We ran r2SCAN+rVV10 on the band of the twist of CH2 bonded to C and Si (mixed with the rock of CH3 bonded to C; the higher in wavenumber of 2 such; one mode per cell) at the reacting site after the step Si-H* + Si(nPr)Cl3 → Si-Si(nPr)Cl2* + HCl on H–Si(100)(2×1) with one Si–H bond per dimer atom (supercell cross-section 1.2 nm²) (remark: the product may have lower forms) and found that its harmonic wavenumber is 1225 cm⁻¹ and its harmonic wavenumber ν̃ of the deuterated analogue (D instead of H) is 994 cm⁻¹. When Hf<sub>Si</sub>-H<sub>i</sub> in quartz (SiO<sub>2</sub>) (P3<sub>2</sub>21) (charge -1, C1 symmetry, local vibrational mode: the highest of 4, mainly a stretch of Hf-H) is calculated with r2SCAN, the harmonic wavenumber is 1659 cm⁻¹ and the ω<sub>harm</sub> (72-site cell, 1 k-point) is 1638 cm⁻¹. When Si<sub>In</sub>-H<sub>i</sub> in c-In<sub>2</sub>O<sub>3</sub> (charge +2, C1 symmetry, local vibrational mode: the highest of 7, mainly a stretch of O-H) is calculated with r2SCAN (remark: rough, as the stretch pulls hard on its neighbours), the harmonic wavenumber is 3386 cm⁻¹, the wavenumber ν̃ in the harmonic approximation for ²H on the defect's H site is 2463 cm⁻¹ and the harmonic LVM frequency with one ¹⁶O located 0.98 Å from the defect H replaced by ¹⁸O is 3375 cm⁻¹. We ran PBEsol on the band of the O-H stretch of OH bonded to two Al (the higher in wavenumber of 2 such; 3 modes per cell) at the reacting site before the step O-H* + SiMe2(NMe2)2 → O-SiMe2(NMe2)* + HNMe2 on hydroxylated α-Al<sub>2</sub>O<sub>3</sub>(0001) with a bridging OH density of 15.3 nm⁻² (supercell cross-section 1.4 nm²) (remark: such values missed their lab check in r2SCAN+rVV10) and found that its intensity-weighted mean harmonic frequency is 3757 cm⁻¹.